Calculated properties

When a Zn atom (bonded to 5 O at 1.94 to 2.18 Å) in InGaZnO4 in a low-density amorphous state at 5.53 g/cm³ (defect-free, quenched sample 5) is calculated with r²SCAN with semicore states (remark: such values missed their lab check; a learned potential made the glass; the sign means little, as η is near 1), the ⁶⁷Zn quadrupole coupling constant (C_Q) is -20.4 MHz.